Computed values

formula, space group, system, functional, result
hexagonal CSi5, P-6m2, (0001)-plane biaxial strain: +1%, SevenNet-0 (machine-learned potential), elastic strain energy 1.433 meV atom⁻¹; mean in-plane stress σ∥ (positive = tensile) 1.400 GPa
tetragonal PbTiO3, P4mm, -2% biaxial strain in the (110) plane, PBE, elastic strain energy 6.233 meV atom⁻¹; mean in-plane stress σ∥ (positive = tensile) -3.494 GPa
Ca2WTeO8, I-4, -2% biaxial strain in the (100) plane, r2SCAN, elastic strain energy 5.212 meV atom⁻¹; mean in-plane stress σ∥ (positive = tensile) -2.674 GPa
rhombohedral GaSc3O6, R3, (0001)-plane biaxial strain: -2%, PET-OMAD-S (machine-learned potential), elastic strain energy 10.21 meV atom⁻¹; mean in-plane stress σ∥ (positive = tensile) -7.412 GPa
trigonal GeSiO4, P321, "ε_[0001] = -1%, uniaxial", rigid-ion Morse (force field), elastic strain energy 0.974 meV atom⁻¹; uniaxial stress (tension positive) -1.722 GPa
MgSnGe2Sb4, Cm, -3% uniaxial strain along [010], MACE-MPA-0 (machine-learned potential), elastic strain energy 5.661 meV atom⁻¹; uniaxial stress (tension positive) -2.438 GPa
monoclinic AgBiO2, C2/m, "ε_[001] = +2.4%, uniaxial", PBEsol, elastic strain energy 1.576 meV atom⁻¹; uniaxial stress (tension positive) 1.305 GPa
orthorhombic ThOs2B2, Fddd, (010)-plane biaxial strain: +1%, SevenNet-l3i5 (machine-learned potential), elastic strain energy 2.892 meV atom⁻¹; mean in-plane stress σ∥ (positive = tensile) 2.979 GPa
tetragonal Pb2ZrTiO6, I4/m, (001)-plane biaxial strain: +2.4%, MACE-MPA-0 (machine-learned potential), elastic strain energy 11.85 meV atom⁻¹; mean in-plane stress σ∥ (positive = tensile) 5.678 GPa
orthorhombic Al2B3N4P, Imm2, [001]–[100] shear strain: +2.25%, PBE, elastic strain energy 2.853 meV atom⁻¹; σ_shear 4.561 GPa
hexagonal Zr5Sn3Se, P63/mcm, (0001)-plane biaxial strain: +1.6%, PET-OMAD-S (machine-learned potential), elastic strain energy 7.890 meV atom⁻¹; mean in-plane stress σ∥ (positive = tensile) 3.718 GPa
trigonal Sn3S5Se, P3m1, (0001)-plane biaxial strain: +1.5%, PET-MAD-S 1.6+D3(BJ) (machine-learned potential), elastic strain energy 5.096 meV atom⁻¹; mean in-plane stress σ∥ (positive = tensile) 2.272 GPa
monoclinic Sb4S3Te3, C2/m, "uniaxial strain ∥ [001]: +2.4%, transverse dimensions constant", PBE+D3(BJ), elastic strain energy 3.334 meV atom⁻¹; uniaxial stress (tension positive) 1.586 GPa
GaAlNP, P3m1, -1% biaxial strain in the (0001) plane, r2SCAN, elastic strain energy 2.793 meV atom⁻¹; mean in-plane stress σ∥ (positive = tensile) -2.929 GPa
monoclinic Fe3CoNi2, C2/m, (001)-plane biaxial strain: +2%, EAM (force field), elastic strain energy 1.099 meV atom⁻¹; mean in-plane stress σ∥ (positive = tensile) -0.924 GPa
Nb2W2As3P5, Cm, "+2% uniaxial strain along [010], other dimensions held", r2SCAN, elastic strain energy 4.922 meV atom⁻¹; uniaxial stress (tension positive) 4.692 GPa
monoclinic ZnWO4, P2/c, [100]–[010] shear strain: +4.5%, PBEsol, elastic strain energy 2.281 meV atom⁻¹; σ_shear 1.491 GPa
rhombohedral AgBiSe2, R-3m, "+1.6% (10-10) biaxial strain, out-of-plane dimension fixed", PBE, elastic strain energy 4.140 meV atom⁻¹; mean in-plane stress σ∥ (positive = tensile) 1.769 GPa
monoclinic ScInSi2O7, C2, (010)-plane biaxial strain: +1%, SevenNet-l3i5 (machine-learned potential), elastic strain energy 1.812 meV atom⁻¹; mean in-plane stress σ∥ (positive = tensile) 2.374 GPa
Cs2TlBiBr6, Fm-3m, "-2.25% biaxial strain in the (001) plane, other dimensions held", SevenNet-l3i5+D3(BJ) (machine-learned potential), elastic strain energy 6.555 meV atom⁻¹; mean in-plane stress σ∥ (positive = tensile) -1.211 GPa
ZnIn2Se4, I-4, +0.75% biaxial strain in the (001) plane, PET-OMAD-S (machine-learned potential), elastic strain energy 0.425 meV atom⁻¹; mean in-plane stress σ∥ (positive = tensile) 0.342 GPa
cubic Ga3AlN4, P-43m, "ε_[111] = +1%, uniaxial", PET-OMAD-S (machine-learned potential), elastic strain energy 1.153 meV atom⁻¹; uniaxial stress (tension positive) 3.378 GPa
monoclinic Sn2Si3, C2/m, [001]–[010] shear strain: +2.4%, LDA, elastic strain energy 2.420 meV atom⁻¹; σ_shear 1.334 GPa
2H graphite (C), -, (0001)-plane biaxial strain: -0.5%, GFN1-xTB (tight binding), elastic strain energy 2.035 meV atom⁻¹; mean in-plane stress σ∥ (positive = tensile) -7.712 GPa
GeBiSb3Te7, P3m1, "-3.6% biaxial strain in the (0001) plane, other dimensions held", rev-vdW-DF2, elastic strain energy 27.48 meV atom⁻¹; mean in-plane stress σ∥ (positive = tensile) -4.126 GPa
layered perovskite Sr2MoO4, -, (001)-plane biaxial strain: +1.5%, PET-OMAD-S (machine-learned potential), elastic strain energy 5.451 meV atom⁻¹; mean in-plane stress σ∥ (positive = tensile) 4.017 GPa
orthorhombic WPN3, Amm2, (010)-plane biaxial strain: -1%, PET-OMAD-S (machine-learned potential), elastic strain energy 3.665 meV atom⁻¹; mean in-plane stress σ∥ (positive = tensile) -4.370 GPa
half-Heusler MgCuBi, F-43m, +1.5% biaxial strain in the (110) plane, PET-OMAD-S (machine-learned potential), elastic strain energy 3.056 meV atom⁻¹; mean in-plane stress σ∥ (positive = tensile) 1.504 GPa
orthorhombic Sn2SeTe, Amm2, "+3% (001) biaxial strain, out-of-plane dimension fixed", PBE+rVV10L, elastic strain energy 18.09 meV atom⁻¹; mean in-plane stress σ∥ (positive = tensile) 3.064 GPa
layered α-LiAlO2, -, "ε_[0001] = +0.5%, uniaxial", PET-OMat-S (machine-learned potential), elastic strain energy 0.150 meV atom⁻¹; uniaxial stress (tension positive) 1.184 GPa
zinc-blende AlP, F-43m, "+2.4% biaxial strain in the (110) plane, other dimensions held", GFN1-xTB (tight binding), elastic strain energy 12.03 meV atom⁻¹; mean in-plane stress σ∥ (positive = tensile) 3.562 GPa
hexagonal In2GaAlO6, P-6m2, (11-20)-plane biaxial strain: +2%, LDA, elastic strain energy 8.259 meV atom⁻¹; mean in-plane stress σ∥ (positive = tensile) 5.973 GPa